1. beta-AlLi, substitutional Cu impurity at the Li site (Cu_{Li}), 1 in 16: LDA (remark: doubtful: it includes the strain energy of another functional's geometry) energy of substitution 0.59 eV
2. SiC (I4̄m2, #119), substitutional B impurity at the C site (B_{C}), under +1% of biaxial strain in the (001) plane, 1 in 16: PBE energy of substitution 2.14 eV
3. L21 InAu₂Lu, substitutional Pb impurity at the In site (Pb_{In}), 1 in 8: PET-OMAD-S (machine-learned potential) energy of substitution 0.52 eV
4. Sc2InAlO6 (R3), Sn substituting for Al, 1 in 4: PBE (remark: doubtful: it includes the strain energy of another functional's geometry) energy of substitution 5.82 eV
5. Cr (Im-3m), Fe substituting for Cr, 1 in 32: PET-OMat-S (machine-learned potential) energy of substitution 0.46 eV
6. Zr₃Hf₂S₁₀, substitutional Se impurity at the S site (Se_{S}) (site 2 of 5) in a sheet, 1 in 20: LDA (remark: doubtful: it includes the strain energy of another functional's geometry) energy of substitution 0.55 eV
7. Hf₂SeTe₃ (P3m1, #156), substitutional As impurity at the Te site (As_{Te}) (site 3 of 3), 1 in 12: r2SCAN+rVV10 energy of substitution 0.86 eV
8. Ge₂SiC (R3m, #160), substitutional P impurity at the Si site (P_{Si}), 1 in 7: LDA energy of substitution -0.23 eV
9. GeSi2C2Sn (Cm), Ga substituting for Si, 1 in 10: MACE-MPA-0 (machine-learned potential) energy of substitution 0.80 eV
10. SiO₂ (R32, #155), substitutional Bi impurity at the Si site (Bi_{Si}), 1 in 9: PBE (remark: doubtful) energy of substitution 6.98 eV
11. wurtzite GaAs (P6₃mc, #186), substitutional Pb impurity at the Ga site (Pb_{Ga}), 1 in 24: PBEsol (remark: doubtful) energy of substitution 1.65 eV
12. GaInN2 (R-3m), Mg substituting for In, 1 in 7: r2SCAN (remark: doubtful: it includes the strain energy of another functional's geometry) energy of substitution -1.48 eV